PET-OMat-S+D3(BJ) (machine-learned potential) gives the (100) surface of CdHgS2 [Pca21] (3.6 Å film) a γ_surf of 0.35 J/m^2.
PBE gives the (0001) face of hexagonal Ni3Sn (slab thickness = 8.4 Å) (remark: doubtful: it includes the strain energy of another functional's geometry) a γ_surf of 1.30 J/m^2.
r2SCAN gives the (110) face of fcc calcium [#225] (slab thickness = 5.9 Å) a γ_surf of 0.58 J/m^2.
BLYP gives the (11-20) face of ScAlN2 [#160] (slab thickness = 8.2 Å) (remark: doubtful: it includes the strain energy of another functional's geometry) a γ_surf of 1.22 J/m^2.
PW91 gives the (10-10) face of wurtzite magnesium telluride (slab thickness = 12.0 Å) (remark: doubtful: it includes the strain energy of another functional's geometry) a γ_surf of 0.29 J/m^2.
PBE predicts that the (11-20) face of CdInAlO4 [#160] (slab thickness = 6.7 Å) has a γ_surf of 0.74 J/m^2.
PET-MAD-S 1.6 (machine-learned potential) predicts that the (001) surface of Mg6SiSn2 [Immm] (21.0 Å film) has a γ_surf of 0.76 J/m^2.
PBE gives the (10-10) face of Zr2CN [#166] (slab thickness = 3.8 Å) (remark: doubtful: it includes the strain energy of another functional's geometry) a γ_surf of 2.57 J/m^2.